Calculated properties

- bare Cu(111), reaction HfCp(NMe2)3 → C11H22HfN3* + H* (by C-H scission; HfCp(NMe2)3 = (cyclopentadienyl)tris(dimethylamido)hafnium) at a full inhibitor layer of 3-hexyne (bound by hexyne → C6H9* + ½ H2; 2.7 per nm²), less one molecule per cell,, 1.48 nm² cell: r2SCAN+rVV10 (remark: an unconfirmed saddle; the inhibitors move aside, over an unknown barrier) Bader charge on the reacting Cu atom in the transition state 0.08 e, Bader charge on the reacting C atom in the transition state 0.52 e, Bader charge on the reacting H atom in the transition state -0.25 e